{"formula": "Ga5Ni2RhRu2", "sg": "R-3m", "xc": "SevenNet-l3i5 (machine-learned potential)", "volume per atom [A^3/atom]": 13}
{"formula": "ordered NbPdGe0.5Si0.5", "sg": "Pmc21", "xc": "r2SCAN+D3(BJ)-ATM", "D(E) averaged from about 0.4 eV below to about 0.4 eV above EF [states/eV per atom]": 0.535}